Calculated properties

With one-shot HSE06 on r2SCAN+rVV10 orbitals and geometries, we obtain for a Pca2_1 ZrO$_2$ (001) slab in vacuum (6 cation layers) (polarization along c, 1×2 surface cell, positive and negative polar surfaces bearing 2 OH⁻ and 2 H⁺ respectively, Sm-doped (2 on Zr sites, with 1 O vacancy, per 53 Å² cell), dopants in the surface cation layer on the negative side) (remark: not checked against measurements) a solution energy (taking up bixbyite Sm2O3 and giving off monoclinic ZrO2) of -0.470 eV per Sm.